{"compound": "monoclinic Ti3MoS4Se2Te2", "space_group": "Cm, #8", "method": "r²SCAN+D3(BJ)-ATM", "remark": "doubtful: it includes the strain energy of another functional's geometry", "energy of mixing ΔE_mix (reference states: Mo2S2SeTe and Ti2S2SeTe, both in space group Pm) [meV per atom]": 33.62}